BLYP gives CaCrMnP2 (space group I-4m2) ((100) plane strained biaxially by +3%, remaining dimensions unchanged) a theoretical band gap of 0.0 eV. HSE06 hybrid DFT predicts that Ag2SnSb (space group R3m) has a theoretical band gap of 0.0 eV.